Simulation summary

crystal & symmetry & system & functional & remark & result \\
\hline
the aqueous cleavage of the Si-Ge bond of Si(OH)3-Ge(GeH3)3 (a cluster model of SiGe) by F⁻ & - & 3 further explicit waters, etchant at 1 mol/L, associative path & ωB97M-V/C-PCM//B3LYP-D4 & this method missed its lab check; ωB97M-V's barriers for Ge and SiGe are far above those from measured etch rates & effective activation Gibbs energy at 25 °C (maximum rise above the lowest preceding minimum, reactants included) 40.3 kJ/mol; base-10 logarithm of the per-bond Eyring rate in s⁻¹ at 25 °C and an etchant concentration of 1 mol L⁻¹ 5.7 \\
HfZrO4 & Pc & La on Zr's site next to Ta on Hf's site, an ordered alloy, in its lowest form at each charge & HSE06 & the supercell may bias an open shell's anisotropy; not checked against measurements & minimum eigenvalue of the elastic dipole tensor P(q = -1), electron chemical potential at the VBM (positive for a defect that expands the host) 10.8 eV; elastic dipole tensor, middle principal component, q = -1, EF at VBM, positive if the defect expands the lattice 17.0 eV; largest principal elastic dipole component, q = -1, Fermi level referenced to and set at the VBM (positive sign for lattice dilation) 22.1 eV \\
OH/Cl-covered GaN(0001), 3 Cl per 4 top Ga & - & coverage 0.95 per nm², reacted: its O on 2 Ga, Cl came loose from the slab, and in the surface 3 Ga-Cl bonds opened & ωB97M-V//r2SCAN+rVV10 & not checked against measurements; the slab has an unscreened polarization field; other products may be lower & reaction energy for chemisorption from the gas, with reaction at the surface (negative = exothermic) -1.31 eV \\
reaction SiH₃Cl* → SiH₂Cl* + H* on Si-terminated tetragonal MoSi₂(112) precovered with 9.7 CO per nm² & - & 1.24 nm² cell & harmonic transition-state theory on r2SCAN+rVV10//rev-vdW-DF2 & the same calculation in rev-vdW-DF2 missed its lab check on clean surfaces' barriers; the layer has a lower arrangement that the search missed; the surface itself rearranges; counts from the reactant's rearranged layer; the top may be too high, as its layer is in a higher form than the reactant's; may include a further rebuilding of the surface & log₁₀ of the reaction probability per gas-surface collision at 300 °C, without blocking by the layer -20.6 \\
α-cristobalite SiO2(101) with 4.9 single silanols per nm² & - & band of the Si-O stretch of OH bonded to Si and Y (one mode per cell) at the reacting site before the step Y-O-H* + HfCl4 → Y-O-HfCl3* + HCl (earlier: YCp3 binds at O-H and loses Cp as CpH, then H2O replaces the grafted group's Cp with OH, releasing CpH (twice)), 1.6 nm² cell & r2SCAN+rVV10 & one OH had gained or lost an atom beforehand, which the equation doesn't show & mean length of the bonds involved in the stretch 1.653 Å \\
monoclinic ZrO₂ & - & substitutional nitrogen impurity at the oxygen site paired with a substitutional silicon impurity at the zirconium site, charge 0, spin 1/2, on the O site with 4 Zr at a mean 2.21 Å, about C1 symmetry, nucleus: Si with 3 O at 1.65 to 1.70 Å and 1 N at 1.77 Å, part of the defect, 1.77 Å from the atom with the most spin & HSE06 & this charge is never the stable one & net spin within the atom's Voronoi cell -0.003 electrons; PAW-sphere s spin population of the atom -0.004 electrons; Np↑ − Np↓ in the atom's PAW sphere -0.007 electrons; atomic d spin population ρd (PAW sphere) 0.004 electrons \\
rutile GeO₂ & - & substitutional technetium impurity at the germanium site, net spin 1 μB at charge +2 and 2 μB at charge +1 & HISS & such values missed their lab check & Franck–Condon energy EFC in final charge state +2, from the ground-state geometry of initial charge state +1 0.89 eV; dimensionless Huang–Rhys coupling constant S for the defect relaxing in charge state +2 from its charge +1 geometry 12; effective phonon energy at charge +2, +2/+1 configuration coordinate 65 meV; Franck–Condon energy EFC in final charge state +1, from the ground-state geometry of initial charge state +2 0.89 eV; dimensionless Huang–Rhys coupling constant S for the defect relaxing in charge state +1 from its charge +2 geometry 12; effective phonon energy at charge +1, +2/+1 configuration coordinate 66 meV \\
wurtzite GaN alloyed with Sr and Ge at 4.17% and 4.17% of the cation sites, respectively & - & stress-free, one quasi-random Ga44Sr2Ge2N48 cell, uniform polarization reversal through the layered hexagonal structure & r2SCAN+rVV10 & not checked against measurements & energy barrier to polarisation reversal, ΔEb 479.8 meV per formula unit; reaction energy of polarization switching, E_final − E_initial, without dopant rearrangement 2.5 meV per formula unit; ferroelectric polarization Ps along c, half of the total reversal 2P_s 131.7 μC/cm² \\